Calculated properties

Q: What does ωB97M-V/SMD//B3LYP-D4 give for the reaction SiH$_3$(NH$_2$) + H$_2$O → SiH$_2$(OH)(NH$_2$) + H$_2$ in aqueous solution (1 mol dm⁻³ in pure water, undissociated forms, no explicit solvent) (remark: checked against only a few measurements)?
A: The Gibbs energy of reaction at 25 °C is -82.0 kJ/mol and the electronic energy of reaction is -68.1 kJ/mol.

Q: What does PBE0-D3(BJ)/SMD//B3LYP-D4 give for the reaction SiH(CH$_3$)$_3$ + H$_2$O → Si(OH)(CH$_3$)$_3$ + H$_2$ in aqueous solution (1 mol dm⁻³ in pure water, undissociated forms, no explicit solvent) (remark: checked against only a few measurements)?
A: The Gibbs energy of reaction at 25 °C is -70.2 kJ/mol.

Q: What does ωB97M-V/SMD//B3LYP-D4 give for the reaction SiHF$_2$(SiH$_3$) + HOCl → HCl + SiHF$_2$(OSiH$_3$) in aqueous solution (1 mol dm⁻³ in pure water, undissociated forms, no explicit solvent) (remark: checked against only a few measurements)?
A: The Gibbs energy of reaction at 25 °C is -467.3 kJ/mol and the electronic energy of reaction is -472.6 kJ/mol.

Task: estimate the LC-ωPBE-D3(BJ)/SMD//B3LYP-D4 result for the aqueous reaction Si(OH)2(CH3)(OSiH3) + H3PO4 → CH4 + Si(OH)2(OSiH3)(OP(O)(OH)2) (undissociated molecules at 1 mol/L in pure water, no explicit solvent) (remark: checked against only a few measurements).
Answer: Gibbs energy of reaction at 25 °C -90.6 kJ/mol

Task: estimate the PBE0-D3(BJ)/SMD//B3LYP-D4 result for the reaction CH$_3$C(O)OOH + SiF(OH)$_2$(GeH$_3$) → CH$_3$COOH + SiF(OH)$_2$(OGeH$_3$) in aqueous solution (1 mol dm⁻³ in pure water, undissociated forms, no explicit solvent) (remark: checked against only a few measurements).
Answer: Gibbs energy of reaction at 25 °C -452.1 kJ/mol

Task: estimate the ωB97M-V/C-PCM//B3LYP-D4 result for the reaction HCl + Si(OH)$_3$(OGeF$_3$) → Si(OH)$_4$ + GeF$_3$Cl in aqueous solution (1 mol dm⁻³ in pure water, undissociated forms, no explicit solvent) (remark: checked against only a few measurements).
Answer: Gibbs energy of reaction at 25 °C -14.0 kJ/mol

Q: What does r2SCAN-D4/SMD//B3LYP-D4 give for the reaction H$_2$O + GeF(OH)$_2$(GeH$_3$) → GeH$_4$ + GeF(OH)$_3$ in aqueous solution (1 mol dm⁻³ in pure water, undissociated forms, no explicit solvent) (remark: checked against only a few measurements)?
A: The Gibbs energy of reaction at 25 °C is -2.2 kJ/mol.

Q: What does r2SCAN-D4/SMD//B3LYP-D4 give for the reaction S(O)$_2$(OH)(OOH) + GeH$_3$(GeH$_3$) → H$_2$SO$_4$ + GeH$_2$(OH)(GeH$_3$) in aqueous solution (1 mol dm⁻³ in pure water, undissociated forms, no explicit solvent) (remark: checked against only a few measurements)?
A: The Gibbs energy of reaction at 25 °C is -363.9 kJ/mol.

Task: estimate the ωB97M-V/C-PCM//B3LYP-D4 result for the aqueous reaction Si(OH)2(OSiH3)(CH2NH2) + H2O → Si(OH)3(CH2NH2) + SiH3(OH) (undissociated molecules at 1 mol/L in pure water, no explicit solvent) (remark: checked against only a few measurements).
Answer: Gibbs energy of reaction at 25 °C 7.7 kJ/mol

Task: estimate the LC-ωPBE-D3(BJ)/SMD//B3LYP-D4 result for the reaction CH$_3$C(O)OOH + SiH(NH$_2$)$_2$(SiH$_3$) → CH$_3$COOH + SiH(NH$_2$)$_2$(OSiH$_3$) in aqueous solution (1 mol dm⁻³ in pure water, undissociated forms, no explicit solvent) (remark: checked against only a few measurements).
Answer: Gibbs energy of reaction at 25 °C -536.7 kJ/mol

Q: What does PBE0-D3(BJ)/SMD//B3LYP-D4 give for the reaction NH$_2$OH + GeH$_3$(GeH$_3$) → GeH$_3$(ONH$_2$) + GeH$_4$ in aqueous solution (1 mol dm⁻³ in pure water, undissociated forms, no explicit solvent) (remark: checked against only a few measurements)?
A: The Gibbs energy of reaction at 25 °C is 24.0 kJ/mol.

Task: estimate the PBE0-D3(BJ)/SMD//B3LYP-D4 result for the reaction SiHF$_3$ + S(O)$_2$(OH)(OOH) → H$_2$SO$_4$ + SiF$_3$(OH) in aqueous solution (1 mol dm⁻³ in pure water, undissociated forms, no explicit solvent) (remark: checked against only a few measurements).
Answer: Gibbs energy of reaction at 25 °C -459.5 kJ/mol

Q: What does PBE0-D3(BJ)/SMD//B3LYP-D4 give for the reaction SiF(OH)$_2$(CH$_3$) + NH$_2$OH → CH$_4$ + SiF(OH)$_2$(ONH$_2$) in aqueous solution (1 mol dm⁻³ in pure water, undissociated forms, no explicit solvent) (remark: checked against only a few measurements)?
A: The Gibbs energy of reaction at 25 °C is -71.8 kJ/mol.

Q: What does ωB97M-V/SMD//B3LYP-D4 give for H$_2$O$_2$ + Sc(OH)$_2$(OScF(OH)(H$_2$O))(H$_2$O) → ScF(OH)(OOH)(H$_2$O) + Sc(OH)$_3$(H$_2$O) in aqueous solution (1 mol dm⁻³ in pure water, undissociated forms, no explicit solvent) (remark: checked against only a few measurements)?
A: The Gibbs energy of reaction at 25 °C is 21.3 kJ/mol and the electronic energy of reaction is 31.3 kJ/mol.

Task: estimate the PBE0-D3(BJ)/SMD//B3LYP-D4 result for the aqueous reaction HF + SiH2(OH)(GeH3) → SiH2F(GeH3) + H2O (undissociated molecules at 1 mol/L in pure water, no explicit solvent) (remark: checked against only a few measurements; the continuum hydrates HF too weakly).
Answer: Gibbs energy of reaction at 25 °C -29.4 kJ/mol

Q: What does PBE0-D3(BJ)/SMD//B3LYP-D4 give for the aqueous reaction HOCl + H14Si9 (SMILES [SiH2]1[SiH]2[SiH2][SiH]3[SiH2][SiH]1[SiH2][SiH]3[SiH2]2) → HCl + H14OSi9 (SMILES O[Si]12[SiH2][SiH]3[SiH2][SiH]([SiH2][SiH]1[SiH2]3)[SiH2]2) (1 mol dm⁻³ in pure water, undissociated forms, no explicit solvent) (remark: checked against only a few measurements)?
A: The Gibbs energy of reaction at 25 °C is -305.5 kJ/mol.

Q: What does ωB97M-V/C-PCM//B3LYP-D4 give for the aqueous reaction CH3C(O)OOH + H12Si6 (SMILES [SiH2]1[SiH2][SiH2][SiH2][SiH2][SiH2]1) → CH3COOH + H12OSi6 (SMILES O1[SiH2][SiH2][SiH2][SiH2][SiH2][SiH2]1) (1 mol dm⁻³ in pure water, undissociated forms, no explicit solvent) (remark: checked against only a few measurements)?
A: The Gibbs energy of reaction at 25 °C is -480.5 kJ/mol.

Task: estimate the ωB97M-V/SMD//B3LYP-D4 result for the reaction NH$_2$OH + SiH$_2$(OH)(GeH$_3$) → SiH$_2$(OH)(ONH$_2$) + GeH$_4$ in aqueous solution (1 mol dm⁻³ in pure water, undissociated forms, no explicit solvent) (remark: checked against only a few measurements).
Answer: Gibbs energy of reaction at 25 °C -91.1 kJ/mol and electronic energy of reaction -88.3 kJ/mol

Q: What does DLPNO-CCSD(T)/CBS//B3LYP-D4 plus ωB97M-V/SMD solvation give for the reaction H$_3$PO$_4$ + SiF$_2$(OH)(CH$_2$SiH$_3$) → SiH$_3$(CH$_3$) + SiF$_2$(OH)(OP(O)(OH)$_2$) in water (1 mol dm⁻³ in pure water, undissociated forms, no explicit solvent) (remark: checked against only a few measurements)?
A: The Gibbs energy of reaction at 25 °C is -71.3 kJ/mol.

Q: What does ωB97M-V/C-PCM//B3LYP-D4 give for the aqueous reaction C2H10O3Si3 (SMILES C[Si]1(C)O[SiH2]O[SiH2]O1) + H3PO4 → Si(CH3)2(OP(O)(OH)2)(OSiH2OSiH2OH) (undissociated molecules at 1 mol/L in pure water, no explicit solvent) (remark: checked against only a few measurements)?
A: The Gibbs energy of reaction at 25 °C is 4.9 kJ/mol.

Task: estimate the DLPNO-CCSD(T)/CBS//B3LYP-D4 plus ωB97M-V/SMD solvation result for the aqueous reaction S(O)2(OH)(OOH) + GeH(OH)2(SiH3) → H2SO4 + GeH(OH)2(OSiH3) (undissociated molecules at 1 mol/L in pure water, no explicit solvent) (remark: checked against only a few measurements).
Answer: Gibbs energy of reaction at 25 °C -483.8 kJ/mol

Q: What does LC-ωPBE-D3(BJ)/SMD//B3LYP-D4 give for the aqueous reaction SiF3(NHCH3) + H3PO4 → CH3(NH2) + SiF3(OP(O)(OH)2) (undissociated molecules at 1 mol/L in pure water, no explicit solvent) (remark: checked against only a few measurements)?
A: The Gibbs energy of reaction at 25 °C is -10.9 kJ/mol.

Task: estimate the PBE0-D3(BJ)/SMD//B3LYP-D4 result for the aqueous reaction H3PO4 + Si(OH)3(OSi(OH)(OSi(OH)3)2) → Si(OH)(OSi(OH)3)2(OP(O)(OH)2) + Si(OH)4 (1 mol dm⁻³ in pure water, undissociated forms, no explicit solvent) (remark: checked against only a few measurements).
Answer: Gibbs energy of reaction at 25 °C 1.0 kJ/mol

Task: estimate the ωB97M-V/SMD//B3LYP-D4 result for the reaction SiF$_3$(CH$_2$SiH$_3$) + NH$_2$OH → SiH$_3$(CH$_3$) + SiF$_3$(ONH$_2$) in aqueous solution (1 mol dm⁻³ in pure water, undissociated forms, no explicit solvent) (remark: checked against only a few measurements).
Answer: Gibbs energy of reaction at 25 °C -63.6 kJ/mol and electronic energy of reaction -62.0 kJ/mol